First-principles data

Compound & Space group & Case & Method & Remark & Defect formation enthalpy ΔH_f [eV] \\
\hline
MnGaAl & P42/mmc & neutral Mn vacancy, 24-atom cell, from the pure elements & DFT-PBEsol & - & 1.30 \\
Mg2Sc6C & Fm-3m & neutral N_i defect, 36-site supercell, all Δμ = 0 relative to the elemental phases & hybrid DFT (HSE06) & doubtful: it includes the strain energy of another functional's geometry & -4.22 \\
Mg3Ag12Al & P4/mmm & neutral Al-on-Mg antisite (site 2 of 2), 32-atom cell, from the pure elements & DFT (r2SCAN) & - & 0.41 \\
CrFe2Ni9 & P4/mmm & neutral v_Cr defect, 48-site supercell, all Δμ = 0 relative to the elemental phases & DFT (r2SCAN) & - & 1.47 \\
ZrNb2MoN4 & P3m1 & neutral v_N defect (next to 3 Mo and 3 Nb), 32-site supercell, all Δμ = 0 relative to the elemental phases & r²SCAN+SOC & doubtful: it includes the strain energy of another functional's geometry & 1.46 \\
PdNi3In6 & P3m1 & neutral C interstitial, 30-atom cell, from the pure elements & vdW-DF3-opt2 & doubtful: it includes the strain energy of another functional's geometry & 3.50 \\
NiIn5 & I4/mcm & neutral v_Ni defect, 24-atom simulation cell, In-rich chemical potentials & r²SCAN+rVV10 & - & 0.34 \\
V2PdCu & P4/mmm & neutral V vacancy, 32-atom cell, from the pure elements & hybrid DFT (HSE06) & doubtful: it includes the strain energy of another functional's geometry & 1.84 \\
CaZn4Si3 & P4/mmm & neutral Si vacancy (8-fold site), 32-atom cell, from the pure elements & DFT (r2SCAN) & - & 0.18 \\
InAl7N8 & Cm & neutral N_i defect, 32-site supercell, all Δμ = 0 relative to the elemental phases & DFT (LDA) & doubtful: it includes the strain energy of another functional's geometry & 3.31 \\
Sr2InSn & Fm-3m & neutral In_Sn defect, 32-site supercell, all Δμ = 0 relative to the elemental phases & N12 & doubtful: it includes the strain energy of another functional's geometry & 0.35 \\
Ti2MoRu & P4/mmm & neutral Ti vacancy, 32-atom cell, from the pure elements & hybrid DFT (HSE06) & doubtful: it includes the strain energy of another functional's geometry & 3.74 \\
Ca2Ir2GeSi & P4mm & neutral Ir_Ge defect, 24-site supercell, all Δμ = 0 relative to the elemental phases & OFR2 & doubtful: it includes the strain energy of another functional's geometry & 1.68 \\
WV2IrO8 & Imm2 & neutral Va_O defect (site 4 of 4), 36-site supercell, all Δμ = 0 relative to the elemental phases & DFT-PBEsol & doubtful & 4.05 \\
Fe5Co3Pt8 & Pm & neutral Pt vacancy (site 6 of 8), 32-atom cell, from the pure elements & SOGGA11 & doubtful: it includes the strain energy of another functional's geometry & 1.74 \\
Sr2TiRuO6 & Fm-3m & neutral Ti_Sr defect, 40-site supercell, all Δμ = 0 relative to the elemental phases & DFT (LDA) & doubtful: it includes the strain energy of another functional's geometry & 1.77 \\
LiCu3MnS4 & P-43m & neutral Li_Mn defect, 36-site supercell, all Δμ = 0 relative to the elemental phases & DFT-PBEsol & - & -0.34 \\
CsAgZrF6 & P312 & neutral v_Cs defect, 54-site supercell, all Δμ = 0 relative to the elemental phases & DFT-PBEsol & - & 5.29 \\
Pb4Sn3S7 & Cm & neutral v_Pb defect (site 3 of 4), 42-site supercell, all Δμ = 0 relative to the elemental phases & PET-MAD-S 1.6 (machine-learned potential) & - & 0.95 \\
Y3AlO6 & R-3 & neutral Al_Y defect, 40-site supercell, all Δμ = 0 relative to the elemental phases & DFT (r2SCAN) & - & 2.98 \\
W2Ru5Ir & I4/mmm & neutral Ru_W defect, 32-site supercell, all Δμ = 0 relative to the elemental phases & hybrid DFT (HSE06) & doubtful: it includes the strain energy of another functional's geometry & 1.48 \\
Ba2Rh & P-3m1 & neutral C_i defect, 36-atom simulation cell, Ba-rich chemical potentials & DFT (r2SCAN) & - & 0.13 \\
LaPd3S4 & Pm-3n & neutral v_La defect, 32-site supercell, all Δμ = 0 relative to the elemental phases & optB88-vdW & doubtful: it includes the strain energy of another functional's geometry & 6.63 \\
Sr3LaPd4 & P4/mmm & neutral v_La defect, 32-site supercell, all Δμ = 0 relative to the elemental phases & DFT (r2SCAN) & doubtful & 2.84 \\
Al2Se3 & I4_1md & neutral v_Al defect, 30-atom simulation cell, Al-rich chemical potentials & PET-OMat-S (machine-learned potential) & - & 3.20 \\
La2CdZnAs2O2 & P-4m2 & neutral As_Zn defect, 32-site supercell, all Δμ = 0 relative to the elemental phases & hybrid DFT (HSE06) & doubtful: it includes the strain energy of another functional's geometry & 2.80 \\
SnSi4C & Cm & neutral v_Sn defect (next to 4 Si), 36-site supercell, all Δμ = 0 relative to the elemental phases & DFT-PBEsol & - & 0.70 \\
BaAu11Zn & P-1 & neutral v_Au defect (next to 10 Au), 26-site supercell, all Δμ = 0 relative to the elemental phases & AM05 & doubtful: it includes the strain energy of another functional's geometry & 1.43 \\
MgCu2Zn10 & P-1 & neutral Cu vacancy, 26-atom cell, from the pure elements & DFT (LDA) & doubtful: it includes the strain energy of another functional's geometry & 0.76 \\
Ta2W2S7Te & P1 & neutral v_Ta defect (4-fold site), 24-site supercell, all Δμ = 0 relative to the elemental phases & r²SCAN+D3(BJ) & - & 4.47 \\
InGa5P4As2 & Cm & neutral v_Ga defect (site 3 of 5), 36-site supercell, all Δμ = 0 relative to the elemental phases & DFT-PBEsol & doubtful & 3.54 \\
Ba2S & P4/nmm & neutral Ba vacancy (5-fold site), 24-atom cell, S-rich & DFT (LDA) & doubtful: it includes the strain energy of another functional's geometry & 0.35 \\